Simulation summary

| compound | space group | case | method | remark | result |
|---|---|---|---|---|---|
| cubic lead tin titanium oxide Pb2SnTiO6 | Fm-3m | -1.5% biaxial strain in the (001) plane | r²SCAN+SOC | - | calculated minimum direct band gap 2.696 eV |
| Th2FeN3 | Immm | - | LDA | - | density of states within about 0.4 eV of the Fermi energy 0.400 states/eV per atom |
| orthorhombic potassium titanium hafnium oxide KTiHf2O6 | Amm2 | - | GGA-PBEsol | - | atomic volume 14 Å³/atom |
| Ga3Te2Se | - | two-dimensional crystal | LDA | doubtful | ionization potential (IP) 5.2 eV |
| trigonal SnTiS2Se2 | P3m1 | - | PBE+D3(BJ) | - | formation energy from the elements -0.6 eV/atom |
| trigonal Al2PSb | P3m1 | - | r²SCAN | - | harmonic average of the effective mass of holes over crystal directions 0.281 mₑ |
| trigonal yttrium indium gallium oxide YInGa2O6 | P-3m1 | - | LDA (VWN) | - | harmonic average of the effective mass of holes over crystal directions 1.953 mₑ |
| monoclinic Ge4SSe3 | Pm | at 6 GPa | GW (G0W0 from PBE) | - | calculated minimum direct band gap 0.911 eV |
| SnZnO2 | P4mm | at 4 GPa | HSE06@PBE | - | calculated band gap Eg 1.6 eV |
| tetragonal lanthanum ruthenium aluminum oxide La2RuAlO6 | P4/mmm | - | r²SCAN | doubtful | magnetic moment per atom 0.1 μB per atom |
| rhombohedral Co4GeSi3 | R3 | -2% uniaxial strain along [1-100] | GGA-PBE | - | calculated band gap Eg 0.0 eV |
| monoclinic Mg5Se2Te3 | C2/m | +3.38% shear strain between [100] and [010] | PET-MAD-S 1.6 (machine-learned potential) | - | E(ε) − E(0) 2.816 meV atom⁻¹; tangential stress 1.144 GPa |